At the rev-vdW-DF2//r2SCAN+rVV10 level, the reaction O(surface) + 2 HF(g) → 2 F(surface) + H2O(g) on restructured surface of fluorine-containing amorphous SiO₂ following exchange of 2.1 oxygen atoms per nm² for 2 F apiece (periodic surface cell, 1.45 nm² in area) (remark: not checked against measurements; one patch of a glass that a learned potential made) shows a mean energy of reaction for building up this coverage from zero of -1.02 eV and an average ΔE of reaction over the coverage range from 1.4 per nm² to the present coverage of -0.81 eV.

At the rev-vdW-DF2//r2SCAN+rVV10 level, the reaction HBr(g) → Br(surface) + 1/2 H2(g) on Br-covered Cu(111) at a coverage of 1.5 Br atoms/nm², starting from the clean surface (periodic surface cell, 0.66 nm² in area) (remark: r2SCAN+rVV10 missed its lab check) shows a mean energy of reaction for building up this coverage from zero of -1.35 eV.

At the (RPA+rSE)@PBEsol//r2SCAN+rVV10 level, the reaction HF(g) → HF(surface, split or whole) on structurally rearranged, initially clean (001) face of monoclinic HfO₂ that has adsorbed 0.9 HF molecules per square nanometer (periodic surface cell, 1.05 nm² in area) (remark: not checked against measurements; rSE may overbind here) shows a mean energy of reaction for building up this coverage from zero of -2.80 eV.

According to rev-vdW-DF2//r2SCAN+rVV10, the reaction H(g) → H(surface) on initially bare Si(100), with buckled dimers (p(2×2)), after adsorbing 5.1 H per nm² (1.18 nm² cell) (remark: r2SCAN+rVV10 missed its lab check on metals) has a mean energy of reaction for building up this coverage from zero of -3.36 eV.

At the RPBE//r2SCAN+rVV10 level, the reaction NH2(surface) + HBr(g) → Br(surface) + NH3(g) on Br-substituted AlN(0001) (9.0 NH₂ replaced per nm², top Al initially 75% NH₂-capped and 25% NH₃-capped) (periodic surface cell, 1.00 nm² in area) (remark: not checked against measurements; a rebuilt layer, which a real surface needn't reach; the polar slab has an unscreened field) shows a mean energy of reaction for building up this coverage from zero of -0.52 eV and an average ΔE of reaction over the coverage range from 6.0 per nm² to the present coverage of -0.29 eV.

According to HSE06//r2SCAN+rVV10, the reaction OH(surface) + HCl(g) → Cl(surface) + H2O(g) on anatase TiO₂(001) with 4.7 terminal OH nm⁻², after Cl substitution of 4.7 OH nm⁻² (periodic surface cell, 1.28 nm² in area) (remark: not checked against measurements) has a mean energy of reaction for building up this coverage from zero of 0.07 eV and an average ΔE of reaction over the coverage range from 3.1 per nm² to the present coverage of 0.21 eV.

At the (RPA+rSE)@PBEsol//r2SCAN+rVV10 level, the reaction 1/2 H2(g) → H(surface) on initially clean InP(110) after adsorption of 12.2 H atoms per nm² (periodic surface cell, 1.47 nm² in area) (remark: r2SCAN+rVV10 missed its lab check on metals; a rebuilt layer, which a real surface needn't reach) shows a mean energy of reaction for building up this coverage from zero of 0.01 eV.

At the (RPA+rSE)@PBEsol//r2SCAN+rVV10 level, the reaction HCl(g) → HCl(surface, split or whole) on initially clean wurtzite ZnO(101̄0) surface after adsorption of 4.5 HCl molecules per nm² (periodic surface cell, 1.34 nm² in area) (remark: not checked against measurements) shows a mean energy of reaction for building up this coverage from zero of -2.04 eV.

At the r2SCAN+rVV10 level, the reaction Cl(g) → Cl(surface) on Cl-covered Al(110) at a coverage of 17.8 Cl atoms/nm², starting from the clean surface (periodic surface cell, 0.90 nm² in area) (remark: this method missed its lab check; a rebuilt layer, which a real surface needn't reach) shows a mean energy of reaction for building up this coverage from zero of -3.67 eV.

At the HSE06//r2SCAN+rVV10 level, the reaction HF(g) → HF(surface, split or whole) on rearranged NH₂/NH-terminated amorphous Si₃N₄ after adsorption of 5.2 HF/nm² (periodic surface cell, 1.16 nm² in area) (remark: not checked against measurements; a rebuilt layer, which a real surface needn't reach; its edge-sharing tetrahedra may be unusually reactive; one patch of a glass that a learned potential made) shows a mean energy of reaction for building up this coverage from zero of -1.78 eV and an average ΔE of reaction over the coverage range from 3.4 per nm² to the present coverage of -1.60 eV.

At the RPA@PBEsol//r2SCAN+rVV10 level, the reaction H(surface) + HF(g) → F(surface) + H2(g) on Si₀.₅Ge₀.₅(100)-(2×1), initially with one H on each dimer atom, in which 4.9 H per nm² have been swapped for F (periodic surface cell, 1.23 nm² in area) (remark: r2SCAN+rVV10 missed its lab check on metals; a rebuilt layer, which a real surface needn't reach; one random arrangement of the alloy) shows a mean energy of reaction for building up this coverage from zero of -0.79 eV.

According to r2SCAN+rVV10, the reaction OH(surface) + 1/2 Br2(g) → Br(surface) + 1/2 O2(g) + 1/2 H2(g) on Br-substituted hydroxylated β-Ga₂O₃(010) (2.9 OH/nm² replaced, out of 5.8 terminal and 5.8 bridging OH/nm²) (periodic surface cell, 1.37 nm² in area) (remark: not checked against measurements) has a mean energy of reaction for building up this coverage from zero of 1.28 eV.